Computed values

Calculations on TaVSb2O10 (space group Cm, monoclinic) with PBE0 yield a theoretical E_gap of 3.20 eV.

Calculations on the (001) surface of Ru (space group Fm-3m) (3.7 Å film) with DFT-PBE (remark: doubtful) yield an electronic DOS in a window of about ±0.2 eV centered on the Fermi energy of 1.975 states/eV per atom.

Calculations on Hg2ZnTe3 (space group Imm2, orthorhombic) with DFT-PBE yield a lattice parameter a of 4.589 Å, a b-axis lattice constant of 13.76 Å, a unit-cell parameter c of 6.505 Å, a D_calc of 6.866 g/cm^3, an average nearest-neighbor distance of 2.748 Å and a minimum interatomic distance of 2.677 Å.

Calculations on hafnium orthosilicate (space group Pmn21, orthorhombic) with revPBE yield a theoretical direct gap Eg,dir of 2.907 eV.

Calculations on a neutral V_Ag center in AgCuAs2S2 (space group Pmn21, orthorhombic) (24-atom supercell, elemental reference states) with DFT-PBEsol (remark: doubtful: it includes the strain energy of another functional's geometry) yield a formation enthalpy of 0.33 eV.

With PBEsol+D3(BJ), we obtain for the (100) surface of GeSiO4 (space group Cmmm) (15.3 Å film) a conduction band minimum below the vacuum level of 5.63 eV.

Calculations on rock salt silver(I) chloride(001) surface (8.4 Å thick) with DFT-PBE yield an average nearest-neighbor distance of 2.775 Å and a slab thickness d between the centres of the outermost atoms of 5.712 Å.

Calculations on the (100) surface of TaVN2 (space group Imm2) (4.3 Å film) with SevenNet-l3i5 (machine-learned potential) yield a surface energy γ of 2.65 J/m².

Calculations on Al2PSb (space group R3m, rhombohedral) with PET-MAD-S 1.6 (machine-learned potential) yield an average volume per atom of 24.8 Å³ per atom.

Calculations on a B_Si center (next to 1 Si and 3 Sn) in SnGe7Si4 (space group P3m1, trigonal) (1 out of 12) with DFT (r2SCAN) yield a lattice parameter a of 3.952 Å, a unit-cell parameter c of 19.69 Å, an average bond length at the dopant site (4 nearest neighbors) of 2.205 Å and a per-atom volume change ΔV/V0 of -2.400 %.

With DFT (LDA), we obtain for Zn2SSe(11-20) surface (space group P3m1, trigonal) (7.8 Å thick) an ionization energy of 6.20 eV.

Calculations on PtPdRu2Ni2Si3 (space group Amm2, orthorhombic) with DFT-PBEsol yield an electronic DOS in a window of about ±0.4 eV centered on the Fermi energy of 0.587 states/eV per atom and a mixing enthalpy with respect to Amm2 PtPd3Ni2Si3 and Amm2 PtRu3Ni2Si3 of 20.58 meV/atom.